First-principles data

Crystal & Symmetry & Case & Method & Formation energy [eV/atom] \\
\hline
Ti4Te5 & C2/m & no spin & r2SCAN+rVV10 & -0.80 \\
NbTiAgO$_5$ & No. 2 & - & r2SCAN+rVV10 & -2.59 \\
CmCo$_2$ & No. 141 & - & r2SCAN & -0.04 \\
CoGeS$_4$ & No. 10 & - & r2SCAN+rVV10 & -0.31 \\